DFT results

[RPBE//rev-vdW-DF2] reaction HfBr4(gas) + 2 Si2H6(gas) ⟶ HfSi2(solid) + 2 SiBr2(gas) + 6 H2(gas) (remark: this method missed its lab check, putting depositions too far uphill): electronic energy change of the reaction, ΔE = 3.42 eV, Gibbs free energy of reaction at 200 °C and 1 bar partial pressure of each gas = 0.46 eV, Gibbs free energy of reaction at 300 °C and 1 bar partial pressure of each gas = -0.10 eV, Gibbs free energy of reaction at 400 °C and 1 bar partial pressure of each gas = -0.65 eV
[r2SCAN+rVV10] a 2-atom Mo cluster on bare GaAs(110), lowest form found, including any reaction with the surface (remark: this method missed its lab check; may include a change of the surface itself; an atom lies within the surface; it reacts with the surface, and a lower structure may well be missing): binding energy per atom relative to isolated adatoms (positive = bound) = 0.67 eV
[r2SCAN molecular dynamics] Cl/Si0.5Ge0.5(100)-(2×1) at a coverage of 1 Cl per dimer atom, one impact of a neutral 25 eV Kr atom, normal incidence at 0 K, aimed 0.1 Å off the highest Si, the path missing an Cl 1.9 Å above the top by 0.64 Å and a top-level Si by 0.10 Å (remark: one trajectory, not a mean): maximum recoil energy E_r,max of Cl slab atoms = 13.83 eV
[HISS] Si dangling bond back-bonded to three O atoms near the interface of SiO2 on Si0.5Ge0.5(001) strained to Si, 3.6 Å into the amorphous SiO2 from interface 2, total charge 0, reaction: Si-H + H2O → Si-OH + H2 (remark: one path at one site in one model; an end point may not be fully relaxed; the products have a lower arrangement; not checked against measurements): relative energy of the final state (zero = neutral passivated site alone + H2O gas) = -0.59 eV
[r2SCAN on HSE06 geometries] baddeleyite-type hafnium dioxide, Ca(Hf)-Si(Hf) complex, charge -1, spin 1/2, about C1 symmetry, nucleus: Hf with 7 O at 1.99 to 2.27 Å, 2.24 Å from the atom with the most spin (remark: this charge is never the stable one; the isotropic part lacks core polarization): isotropic hyperfine coupling constant of ¹⁷⁷Hf = -18.3 MHz, dipolar ¹⁷⁷Hf hyperfine coupling constant T (A∥ = a_iso + 2T) = -0.72 MHz
[HSE06 (partly with r2SCAN force constants) + T-matrix and Boltzmann transport] wurtzite gallium(III) nitride, Pt(Ga), defect conc. 1E20/cm3, q = -1, 2 unpaired e⁻, excl. free-carrier scattering (remark: the same calculation in r2SCAN missed its lab check on dopants that give free carriers; leaves out scattering by the defect's spin or reorientation): mode-averaged phonon scattering rate at 1 THz due solely to defect-induced mass disorder = 0.16 ns⁻¹, mode-averaged phonon scattering rate at 1.5 THz due solely to defect-induced mass disorder = 1.0 ns⁻¹, mode-averaged phonon scattering rate at 2 THz due solely to defect-induced mass disorder = 4.7 ns⁻¹, mode-averaged phonon scattering rate at 3 THz due solely to defect-induced mass disorder = 94 ns⁻¹, mode-averaged phonon scattering rate at 4 THz due solely to defect-induced mass disorder = 84 ns⁻¹, mode-averaged phonon scattering rate at 6 THz due solely to defect-induced mass disorder = 34 ns⁻¹
[scalar-relativistic r2SCAN] Lu–Pb pair (neutral atoms, isolated), energy: CM frame, scattering: classical, potential: repulsive part, state: lowest found (remark: not checked against measurements): momentum-transfer cross section at 100 eV = 5.90 Å², momentum-transfer cross section at 300 eV = 3.82 Å², momentum-transfer cross section at 1000 eV = 2.24 Å², momentum-transfer cross section at 3000 eV = 1.31 Å²
[r2SCAN+rVV10] isolated Bi adatom on the bare InP(110) surface, unreacted adsorbed state (remark: this method missed its lab check): energy required to remove the adatom from the surface to vacuum as a free atom = 1.86 eV
[PBEsol at r2SCAN's lattice] 4H-carborundum, P(Si)-N(i) complex, 4H polytype, charge +1, C1 symmetry, local vibrational mode: the highest of 4, mainly a stretch of C-N: harmonic vibrational frequency = 1359 cm^-1
[r2SCAN+rVV10] antiparallel bilayer of GaSe-type InS on SnSe2 sliding from AbC AccA to AbC BaaB stacking, registry given bottom first, anions in caps, strained to a shared lattice constant a (remark: not checked against measurements): sliding barrier height leaving AbC AccA stacking = 18.71 meV per unit cell, sliding energy barrier per unit area out of AbC AccA stacking = 1.469 meV/Å^2, sliding barrier height leaving AbC BaaB stacking = 13.90 meV per unit cell, interlayer shear strength (τ_max) starting from AbC AccA stacking = 306 MPa
[RPBE//r2SCAN+rVV10] chlorinated α-Al2O3(0001), with 5.1 terminal Cl and 5.1 bridging OH per nm², etch step *AlCl + *O + HF(g) + HF(g) → *AlCl-F + *O-H + HF(g) (HF splitting its H-F bond over AlCl and O, with a second HF as the proton's relay), 1.37 nm² cell (remark: not checked against measurements; a higher saddle may lie on the way; the saddle covers only a later part of the step): intrinsic activation barrier (referenced to the adsorbed reactants) = 0.35 eV
[ωB97M-V/SMD//B3LYP-D4] F⁻-induced W–O bond scission in the WO3 model cluster WO2(OH)-OWO2OH in water, 4 added explicit waters, c(etchant) = 1 mol/L, via initial addition of the new group to the metal (remark: this method missed its lab check; the metal has fewer neighbors than in many solids, so may react far more easily than its film; the metal may hold too few waters; ωB97M-V's barriers on metals are below measured ones; forms with a further bridge, which can be much lower, were left out): electronic part (gas phase) of the Gibbs activation barrier at 25 °C = 35.0 kJ/mol, continuum solvation correction ΔΔG_solv to the free-energy barrier at 25 °C = 24.1 kJ/mol, zero-point energy contribution to the Gibbs free energy of activation at 25 °C = -12.6 kJ/mol, thermal enthalpy correction to ΔG‡ (excluding ZPE) at 25 °C = 0.7 kJ/mol, entropic barrier −TΔS‡ at 25 °C = -4.8 kJ/mol